LaAlO$_3$ glass, one Ar atom, at one cell's bottleneck, in a ring of 1 Al, 4 La and 5 O atoms, centred 1.65 Å from the nearest atom of the undisturbed glass, closest contact Ar to O 2.60 Å by r²SCAN+rVV10 (remark: a learned potential made the glass; bonds of the glass change) → length of the hop over the barrier 3.3 Å, largest net move of an atom of the glass in the hop over the barrier 0.9 Å, barrier of that single hop from its shallower side (at coarser settings) 0.55 eV, barrier of that single hop from its deeper side (at coarser settings) 0.57 eV
amorphous GeSe2, one Kr atom, at one cell's bottleneck, in a ring of 10 Ge and 10 Se atoms, centred 2.55 Å from the nearest atom of the undisturbed glass, closest contact Kr to Se 3.10 Å by r²SCAN+rVV10 (remark: a learned potential made the glass) → length of the hop over the barrier 6.4 Å, largest net move of an atom of the glass in the hop over the barrier 0.4 Å, barrier of that single hop from its shallower side (at coarser settings) 0.79 eV, barrier of that single hop from its deeper side (at coarser settings) 0.86 eV
As$_2$Se$_3$ glass, one He atom, at one cell's bottleneck, centred 1.68 Å from the nearest atom of the undisturbed glass, closest contact He to As 2.70 Å by r²SCAN+rVV10 (remark: a learned potential made the glass; a lower path may be missing) → length of the hop over the barrier 5.9 Å, largest net move of an atom of the glass in the hop over the barrier 0.7 Å, barrier of that single hop from its shallower side (at coarser settings) 0.25 eV, barrier of that single hop from its deeper side (at coarser settings) 0.40 eV
amorphous TiSi2O6, one Ne atom, at one cell's bottleneck, in a ring of 3 Ti, 3 Si and 6 O atoms, centred 2.17 Å from the nearest atom of the undisturbed glass, closest contact Ne to O 2.45 Å by r²SCAN+rVV10 (remark: a learned potential made the glass) → length of the hop over the barrier 6.2 Å, largest net move of an atom of the glass in the hop over the barrier 0.0 Å, barrier of that single hop from its shallower side (at coarser settings) 0.58 eV, barrier of that single hop from its deeper side (at coarser settings) 0.58 eV
MgSiO$_3$ glass, one N2 molecule, at one cell's bottleneck, in a ring of 2 Mg, 4 Si and 6 O atoms, centred 1.88 Å from the nearest atom of the undisturbed glass, closest contact N to O 2.25 Å by r²SCAN+rVV10 (remark: a learned potential made the glass; a lower path may be missing) → length of the hop over the barrier 2.7 Å, largest net move of an atom of the glass in the hop over the barrier 0.6 Å, barrier of that single hop from its shallower side (at coarser settings) 0.19 eV, barrier of that single hop from its deeper side (at coarser settings) 1.65 eV
SnO$_2$ glass, one Ne atom, at one cell's bottleneck, in a ring of 5 Sn and 5 O atoms, centred 1.67 Å from the nearest atom of the undisturbed glass, closest contact Ne to O 2.22 Å by r²SCAN+rVV10 (remark: a learned potential made the glass) → length of the hop over the barrier 3.1 Å, largest net move of an atom of the glass in the hop over the barrier 0.7 Å, barrier of that single hop from its shallower side (at coarser settings) 0.37 eV, barrier of that single hop from its deeper side (at coarser settings) 0.93 eV
amorphous MgAl2O4, one Ar atom, at one cell's bottleneck, in a ring of 4 Al, 1 Mg and 5 O atoms, centred 1.36 Å from the nearest atom of the undisturbed glass, closest contact Ar to O 2.37 Å by r²SCAN+rVV10 (remark: a learned potential made the glass; bonds of the glass change; a lower path may be missing) → length of the hop over the barrier 3.2 Å, largest net move of an atom of the glass in the hop over the barrier 1.8 Å, barrier of that single hop from its shallower side (at coarser settings) 1.09 eV, barrier of that single hop from its deeper side (at coarser settings) 2.93 eV
GeSe glass, one He atom, at one cell's bottleneck, centred 2.5 Å from the nearest atom of the undisturbed glass, closest contact He to Se 2.78 Å by r²SCAN+rVV10 (remark: a learned potential made the glass) → length of the hop over the barrier 9.6 Å, largest net move of an atom of the glass in the hop over the barrier 0.2 Å, barrier of that single hop from its shallower side (at coarser settings) 0.23 eV, barrier of that single hop from its deeper side (at coarser settings) 0.33 eV
non-crystalline SiOₓ of composition x = 1.75 (Si$_{40}$O$_{70}$ cell), one HF molecule, at one cell's bottleneck, in a ring of 8 Si and 7 O atoms, centred 2.09 Å from the nearest atom of the undisturbed glass, closest contact H to O 1.57 Å by r²SCAN+rVV10 (remark: the glass is a bond-switching model; one of the path's saddles is unconfirmed, so the barrier may be too low) → length of the hop over the barrier 3.6 Å, largest net move of an atom of the glass in the hop over the barrier 0.3 Å, barrier of that single hop from its shallower side (at coarser settings) 0.16 eV, barrier of that single hop from its deeper side (at coarser settings) 0.53 eV
Al$_3$O$_3$N glass, one Ne atom, at one cell's bottleneck, in a ring of 5 Al, 1 N and 4 O atoms, centred 1.61 Å from the nearest atom of the undisturbed glass, closest contact Ne to O 2.12 Å by r²SCAN+rVV10 (remark: a learned potential made the glass) → length of the hop over the barrier 6.2 Å, largest net move of an atom of the glass in the hop over the barrier 0.4 Å, barrier of that single hop from its shallower side (at coarser settings) 1.05 eV, barrier of that single hop from its deeper side (at coarser settings) 2.00 eV
amorphous Y2O3, one H2 molecule, at one cell's bottleneck, in a ring of 3 Y and 3 O atoms, centred 1.81 Å from the nearest atom of the undisturbed glass, closest contact H to Y 2.10 Å by r²SCAN+rVV10 (remark: a learned potential made the glass; for the intact gas, which may also react with the glass) → length of the hop over the barrier 4.0 Å, largest net move of an atom of the glass in the hop over the barrier 0.2 Å, barrier of that single hop from its shallower side (at coarser settings) 1.13 eV, barrier of that single hop from its deeper side (at coarser settings) 1.24 eV
HfAl$_2$O$_5$ glass, one triplet O2 molecule, at one cell's bottleneck, in a ring of 3 Al, 1 Hf and 4 O atoms, centred 1.84 Å from the nearest atom of the undisturbed glass, closest contact O to O 2.11 Å by r²SCAN+rVV10 (remark: a learned potential made the glass; bonds of the glass change; the search can miss sites where the gas takes an electron or reacts; for the intact gas, which may also react with the glass; the gas is partly an ion, which semilocal DFT favours; some of the gas's spin passes to the glass; another electronic state may be lower; a lower path may be missing) → length of the hop over the barrier 4.6 Å, largest net move of an atom of the glass in the hop over the barrier 0.8 Å, barrier of that single hop from its shallower side (at coarser settings) 1.76 eV, barrier of that single hop from its deeper side (at coarser settings) 2.12 eV
Ta$_3$N$_5$ glass, one He atom, at one cell's bottleneck, in a ring of 4 Ta and 4 N atoms, centred 1.84 Å from the nearest atom of the undisturbed glass, closest contact He to N 2.04 Å by r²SCAN+rVV10 (remark: a learned potential made the glass; bonds of the glass change) → length of the hop over the barrier 5.4 Å, largest net move of an atom of the glass in the hop over the barrier 0.2 Å, barrier of that single hop from its shallower side (at coarser settings) 0.90 eV, barrier of that single hop from its deeper side (at coarser settings) 1.36 eV
HfO$_2$ glass, one triplet O2 molecule, at one cell's bottleneck, in a ring of 4 Hf and 4 O atoms, centred 1.64 Å from the nearest atom of the undisturbed glass, closest contact O to O 2.11 Å by r²SCAN+rVV10 (remark: a learned potential made the glass; bonds of the glass change; the search can miss sites where the gas takes an electron or reacts; for the intact gas, which may also react with the glass; the gas is partly an ion, which semilocal DFT favours; some of the gas's spin passes to the glass; a lower path may be missing) → length of the hop over the barrier 2.5 Å, largest net move of an atom of the glass in the hop over the barrier 1.7 Å, barrier of that single hop from its shallower side (at coarser settings) 0.49 eV, barrier of that single hop from its deeper side (at coarser settings) 1.15 eV